First-principles data

r2SCAN run on a-InGaZnO₄ (cooling rate 270 K/ps), O atom (bonded to 1 In, 1 Ga and 2 Zn; 3.96 Å from the defect) at interstitial H (charge +1; as a hydroxyl; nearest metals Ga at 2.3 Å, In at 2.5 Å, Ga at 2.5 Å, Zn at 2.6 Å and Ga at 2.7 Å) (remark: not checked against measurements; a learned potential made the glass; without the cell's charged background, about 0.2 eV higher per unit of positive charge; with the core hole its sign may differ) finished: initial-state O 1s core-level binding energy shift relative to the O average in the defect-free film = 0.02 eV, initial-state O 1s core-level shift (CLS) from the same atom's binding energy in the pristine structure = 0.07 eV